First-principles data

- the reaction CHCHCHCHCCH* → CHCCHCHCCH* + H* on Mo(111): rev-vdW-DF2 (remark: not checked against measurements) ΔEr (each adsorbed species calculated separately) -1.06 eV
- the reaction TiHF* → TiH* + F* on N/Ti-terminated TiN(100): r2SCAN+rVV10//rev-vdW-DF2 (remark: this method puts whole depositions too far uphill) ΔEr (each adsorbed species calculated separately) 1.39 eV
- amorphous SiO2 with 4.1×10¹⁴ OH/cm², reaction OH* + Hthd → thd* + H2O (Hthd = 2,2,6,6-tetramethyl-3,5-heptanedione (enol)), cell footprint 1.45 nm²: r2SCAN+rVV10 (remark: not checked against measurements; one patch of a glass that a learned potential made; the slab has a lower form) reaction energy with the products still adsorbed, referenced to the separated reactants -0.61 eV, ΔE_rxn (separated reactants → separated products) -0.17 eV, by-product desorption energy 0.44 eV
- the reaction CH3C* → CH2C* + H* on Al-terminated Al3Ti(110): RPBE//rev-vdW-DF2 (remark: not checked against measurements) ΔEr (each adsorbed species calculated separately) 0.44 eV
- Al–Cp bond cleavage in adsorbed Al(N(CH3)2)(Cp) that leaves both Al(N(CH3)2) and Cp bound to Al/Co-terminated CoAl(110): RPBE//rev-vdW-DF2 (remark: this method puts whole depositions too far uphill) ΔEr (each adsorbed species calculated separately) -0.16 eV
- step in which adsorbed W(OH)F4 and adsorbed H react to give adsorbed WF4 and adsorbed H2O on W(110): optB88-vdW//rev-vdW-DF2 (remark: this method puts whole depositions too far uphill) ΔEr (each adsorbed species calculated separately) 0.82 eV
- decomposition of adsorbed BHN(C(CH3)(NCH3))(CH3) to adsorbed BN(C(CH3)(NCH3))(CH3) and adsorbed H over Ir(111): optB88-vdW//rev-vdW-DF2 (remark: not checked against measurements) ΔEr (each adsorbed species calculated separately) -0.72 eV
- surface reaction Mo(NH3)F(ads) → MoF(ads) + NH3(ads) on Mo/N-terminated β-Mo2N(001): rev-vdW-DF2 (remark: this method puts whole depositions too far uphill; the program warned about an electronic state) ΔEr (each adsorbed species calculated separately) -0.39 eV
- clean (110) facet of Ta, reaction BuSH → SH* + C4H9* (BuSH = butanethiol), cell footprint 1.23 nm²: rev-vdW-DF2//r2SCAN+rVV10 (remark: not checked against measurements) energy of the adsorbed products relative to the separated reactants, with surface annealing -3.60 eV
- clean (111) facet of Cu, reaction [C5H7O2]* + Ta(NMe2)5 → NMe2* + [C5H7O2]Ta(NMe2)4* (Ta(NMe2)5 = pentakis(dimethylamido)tantalum) at a full inhibitor layer of acetylacetone (enol) (bound by Hacac → C5H7O2* + ½ H2; 2.7 per nm²), cell footprint 1.48 nm²: optB88-vdW//r2SCAN+rVV10 (remark: not checked against measurements; a product has no bond to the surface, and might desorb) reaction energy with the products still adsorbed, referenced to the separated reactants -1.48 eV
- SiF2N(CH3)2* dissociation to N(CH3)2* + SiF2* on Si-terminated MoSi2(112) (tetragonal phase): r2SCAN+rVV10//rev-vdW-DF2 (remark: not checked against measurements) ΔEr (each adsorbed species calculated separately) 0.58 eV
- dissociation AlH2(Me-amd)* → AlH2* + Me-amd* on the Al/Ir-terminated IrAl(110) surface, Me-amd: N,N'-dimethylacetamidinate: rev-vdW-DF2 (remark: this method puts whole depositions too far uphill; a bond is so stretched that an adsorbate may be little more than its pieces) ΔEr (each adsorbed species calculated separately) 0.90 eV
- clean (0001) facet of Ru, reaction SiH3(nBu) → SiH2(nBu)* + H* (SiH3(nBu) = butylsilane), cell footprint 1.01 nm²: rev-vdW-DF2//r2SCAN+rVV10 (remark: not checked against measurements; other bonds change too) reaction energy with the products still adsorbed, referenced to the separated reactants -3.54 eV
- SiHF(ads) → SiH(ads) + F(ads) on Si-terminated RhSi(011) (MnP type, axes b < a < c): rev-vdW-DF2 (remark: not checked against measurements) ΔEr (each adsorbed species calculated separately) -0.02 eV
- reaction RhCp(CO)2* + O* → RhCp(CO)* + CO2* on Rh(111): rev-vdW-DF2 (remark: this method puts whole depositions too far uphill) ΔEr (each adsorbed species calculated separately) 0.34 eV
- the reaction SiH2Cl2* → SiH2Cl* + Cl* on Co/Si-terminated CoSi(100) precovered with 8.5 Cl per nm², 1.17 nm² cell: RPBE//rev-vdW-DF2 (remark: not checked against measurements; the surface itself rearranges; it may split as it lands; the layer rearranges into a higher form than its reference, and a lower one may exist) ΔEr (each adsorbed species calculated separately) 3.05 eV
- bare TiC(100), etch step HBr(g) → Br (on 1 Ti) + H (on 1 C) (HBr breaking its H-Br bond), 1.21 nm² cell: r2SCAN+rVV10 (remark: not checked against measurements) energy change from the separated reactants to the product -1.41 eV
- reaction Ru(tmm)(CO)* → Ru(CO)* + tmm* on Ru/Si-terminated CsCl-type RuSi(110), tmm: trimethylenemethane: r2SCAN+rVV10//rev-vdW-DF2 (remark: this method puts whole depositions too far uphill) ΔEr (each adsorbed species calculated separately) 1.00 eV
- the reaction O2* → 2 O* on Pt(111): rev-vdW-DF2 (remark: not checked against measurements) ΔEr (each adsorbed species calculated separately) -1.83 eV
- non-crystalline SiOCN with 11 atom % H (represented by Si40O40N18C10H14), reaction Si-C + HF → Si-F + H-C of one molecule with one Si-C bond, at one 1.98 Å bond picked for a low transition state, with the attacked Si bonded to 2 O, 1 N and 1 C, and the leaving C to 2 H and 2 Si at angles of 97°, 109° and 140° to the bond: r2SCAN+rVV10 (remark: this method missed its lab check on reaction energies; the glass is a bond-switching model) energy of reaction from the separated gas molecule and glass, negative when energetically favored -3.47 eV
- the reaction SiBr3N(CH3)2* → SiBr2N(CH3)2* + Br* on Si-terminated tetragonal WSi2(112): rev-vdW-DF2 (remark: not checked against measurements) ΔEr (each adsorbed species calculated separately) -1.65 eV
- reaction Si2Cl6* → SiCl2SiCl3* + Cl* on Si-terminated CoSi2(111) precovered with 2.0 Co(Cp) per nm², 1.49 nm² of surface per periodic cell: r2SCAN+rVV10//rev-vdW-DF2 (remark: not checked against measurements) ΔEr (each adsorbed species calculated separately) -1.77 eV
- ZrO2 (amorphous), reaction Zr-O + NH3 → Zr-NH2 + H-O of one molecule with one Zr-O bond, scission of a representative 2.02 Å bond, with 7 O around the attacked zirconium and 3 Zr around the leaving oxygen, whose other bonds lie 107° and 145° from it: PBE0-D3(BJ) on r2SCAN+rVV10 geometries (remark: the same calculation in r2SCAN+rVV10 missed its lab check on reaction energies; a learned potential made the glass; other bonds change too; the search is unsure in glasses with a metal; the attacked bond doesn't fully break) energy of reaction from the separated gas molecule and glass, negative when energetically favored 1.46 eV
- decomposition of adsorbed SiHN(CH3)2 to adsorbed SiN(CH3)2 and adsorbed H on silicon-terminated TiSi(210) (indexed with b < c < a): RPBE//rev-vdW-DF2 (remark: not checked against measurements) ΔEr (each adsorbed species calculated separately) 0.26 eV
- the reaction SiN(CH3)2* → N(CH3)2* + Si* on Si-terminated IrSi(011) (axes b < a < c): optB88-vdW//rev-vdW-DF2 (remark: not checked against measurements) ΔEr (each adsorbed species calculated separately) 0.13 eV
- hydroxylated α-Al2O3(0001) surface (15.3 bridging OH nm⁻²), reaction O-H* + (O)2AlMe* → (O)3Al* + CH4 (later ligand exchange; following O-H* + AlMe3 → O-AlMe2* + CH4 and then O-H* + O-AlMe2* → (O)2AlMe* + CH4; the grafted Al is bonded to one Al, two O and one OH of the surface), cell cross-section 1.37 nm² parallel to the surface: RPBE//r2SCAN+rVV10 (remark: not checked against measurements) energy of reaction to the separated products 1.50 eV, reaction energy to separated products at the most favourable site found 1.17 eV
- surface reaction cyclo[C(CH2CH3)(SiH2)CHCHCHCH]* → cyclo[C(CH2CH3)(SiH)CHCHCHCH]* + H* over the Si-terminated (111) plane of NiSi2: optB88-vdW//rev-vdW-DF2 (remark: not checked against measurements) ΔEr (each adsorbed species calculated separately) -0.24 eV
- SiH2N(C(CH3)(NCH3))(CH3)* → Me-amd* + SiH2* on the Ni(111) surface, Me-amd: N,N'-dimethylacetamidinate: rev-vdW-DF2 (remark: not checked against measurements) ΔEr (each adsorbed species calculated separately) 0.02 eV
- *CH3N(C)CH2CH2N(CH2)CH3 → *CH3N(C)CH2CH2N(CH)CH3 + *H on the Al/Ni-terminated NiAl(110) facet: optB88-vdW//rev-vdW-DF2 (remark: not checked against measurements) ΔEr (each adsorbed species calculated separately) 0.21 eV
- biaxially strained (+3.0%) GaN(0001) with H termination outside the reaction site, reaction NH2* + H* → NH3(g) (recombinative desorption) at two neighbouring top atoms (Ga-NH2 and Ga-H), H coverage of 3/4 monolayer, surface supercell of 1.11 nm²: RPBE//r2SCAN+rVV10 (remark: not checked against measurements) energy of reaction to the separated products 1.70 eV, E_rxn, adsorbed final state, no desorption 0.57 eV, product desorption energy 1.13 eV
- the reaction cyclo[C(CCH3)CCHCHCH]* → cyclo[C(CCH2)CCHCHCH]* + H* on Ni/Si-terminated NiSi(111): rev-vdW-DF2 (remark: not checked against measurements) ΔEr (each adsorbed species calculated separately) -0.20 eV
- the reaction CH3N(C)CHC* → CH3NC* + CHC* on Co(0001): r2SCAN+rVV10//rev-vdW-DF2 (remark: not checked against measurements) ΔEr (each adsorbed species calculated separately) -0.19 eV